Compound & Space group & Functional & Real part of the dielectric function at 633 nm & Dielectric loss factor ε″ at 633 nm wavelength \\
\hline
Ca3Pd7P4 & C2/m & r2SCAN meta-GGA & 2.3 & 13 \\
Sc$_2$AgGa$_2$ & P4/mbm & r2SCAN meta-GGA & -1.4 & 18 \\
ThNi$_2$Sn$_2$ & P4/nmm & r2SCAN meta-GGA & -0.15 & 16 \\
Sr$_2$PtSn$_3$ & Cm & r2SCAN meta-GGA & 4.6 & 23 \\